Calculated properties

compound & space group & system & functional & off-center displacement of Rh [angstrom] \\
\hline
β-gallium sesquioxide & No. 12 & Rh_Ga, charge-neutral, on the Ga(oct) sublattice & r2SCAN & 0.08 \\